First-principles data

AMSET (on r2SCAN's bands) run on AgAlS2 (space group P3m1) finished: mobility of electrons in the photodiode = 57.1 cm²/(V s), mobility of holes in the photodiode = 7.4 cm²/(V s)
AMSET (on r2SCAN+U's bands) run on ilmenite-type CuVO3 (space group R-3) finished: mobility of electrons in the photodiode = 8.8 cm²/(V s), mobility of holes in the photodiode = 3.2 cm²/(V s)
AMSET (on r2SCAN's bands) run on calcite-type ScBO3 finished: mobility of electrons in the photodiode = 13.6 cm²/(V s), mobility of holes in the photodiode = 5.1 cm²/(V s)
AMSET (on r2SCAN's bands) run on Nb3SBr4Cl3 (space group P3m1) finished: mobility of electrons in the photodiode = 3.1 cm²/(V s), mobility of holes in the photodiode = 1.3 cm²/(V s)
AMSET (on HSE06's bands) run on YZnPO (space group R-3m) finished: mobility of electrons in the photodiode = 103.1 cm²/(V s), mobility of holes in the photodiode = 65.2 cm²/(V s)
AMSET (on HSE06's bands) run on HgCd2Te2Se (space group I-4m2), wavelength: 850, thickness: 600, diameter: 5, bias: 1.2, gap: G0W0, bands: hse06 finished: mobility of electrons in the photodiode = 959.6 cm²/(V s), mobility of holes in the photodiode = 66.9 cm²/(V s)
AMSET (on r2SCAN's bands) run on Na2ZnSi2O6 (space group Fdd2) finished: mobility of electrons in the photodiode = 29.6 cm²/(V s), mobility of holes in the photodiode = 0.3 cm²/(V s)
AMSET (on HSE06's bands) run on stannite-type CuZn2InS4 finished: mobility of electrons in the photodiode = 346.9 cm²/(V s), mobility of holes in the photodiode = 40.9 cm²/(V s)
AMSET (on r2SCAN's bands) run on TlBiP2Se6 (space group P21/c), wavelength: 355, thickness: 2000, diameter: 50, bias: 3, gap: HSE06, bands: semilocal finished: mobility of electrons in the photodiode = 4.1 cm²/(V s), mobility of holes in the photodiode = 7.5 cm²/(V s)
AMSET (on r2SCAN's bands) run on ScSeBr (space group Pmmn) finished: mobility of electrons in the photodiode = 8.6 cm²/(V s), mobility of holes in the photodiode = 34.6 cm²/(V s)
AMSET (on r2SCAN's bands) run on Sr3Ga2As4 (space group C2/c) finished: mobility of electrons in the photodiode = 70.1 cm²/(V s), mobility of holes in the photodiode = 77.6 cm²/(V s)
AMSET (on HSE06's bands) run on stannite-type CuZn2GaSe4 finished: mobility of electrons in the photodiode = 646.5 cm²/(V s), mobility of holes in the photodiode = 52.5 cm²/(V s)